Simulation summary

HSE06 hybrid DFT run on W₂Ti₂N₃ (I4/mmm) (remark: without LO-TO splitting) finished: highest-frequency Γ mode without LO–TO splitting = 716 cm^-1
HSE06 hybrid DFT run on LiZr₂Mg₂ (I4/mmm) (remark: doubtful: it relaxed to a cell whose proportions differ from the given one's by over 8%) finished: lowest optical phonon frequency at Γ (imaginary shown as negative) = 94.11 cm^-1
RPA@r2SCAN run on Li2GeF6 (P-31m) finished: E_f = -2.90 eV per atom
DFT (PBEsol) run on Au₂MoZr₃ (P4/mmm) (remark: without LO-TO splitting) finished: highest-frequency Γ mode without LO–TO splitting = 217 cm^-1
HSE06 hybrid DFT run on Mg₃STe₂ (P-3m1), biaxially strained by -1% in the (10-10) plane finished: volume per atom = 22.8 Å³/atom
HSE06 hybrid DFT run on In₄AgAu (P4/mmm) finished: average DOS within approximately ±0.4 eV of the Fermi level = 0.299 states/eV per atom
DFT (PBEsol) run on InGa2Al3P6 (P3m1) finished: speed of sound (shear waves, polycrystal) = 3.572 km s⁻¹, Debye temperature from elastic constants = 428.4 K
MACE-MPA-0 (machine-learned potential) run on SnMgPAs (R3m) finished: E_f = -0.31 eV per atom
HSEsol run on IrMo₂Si₃ (P4/mmm) finished: theoretical bandgap = 0.00 eV
SevenNet-0 (machine-learned potential) run on CrPbF₆ (R-3) (remark: doubtful: it relaxed to a cell whose proportions differ from the given one's by over 8%; without LO-TO splitting) finished: highest-frequency Γ mode without LO–TO splitting = 419 cm^-1
r2SCAN+SOC run on Bi₄YLa₃ (Cmmm) finished: average DOS within approximately ±0.2 eV of the Fermi level = 0.139 states/eV per atom
DFT (PBEsol) run on Sn₂AlFe₄V (R-3m) (remark: without LO-TO splitting) finished: highest-frequency Γ mode without LO–TO splitting = 301 cm^-1
r2SCAN+rVV10 run on MoZrHfTe₆ (P3m1) finished: volume per atom = 28.6 Å³/atom
HSE06 hybrid DFT run on ZnKP (P6₃/mmc) finished: theoretical E_g (direct) = 1.617 eV
DFT (PBEsol) run on AgPdTi₂ (P4/mmm) finished: bulk modulus B = 148 GPa
DFT-LDA run on Sn₂AlLa (P-3m1) finished: average DOS within approximately ±0.2 eV of the Fermi level = 0.433 states/eV per atom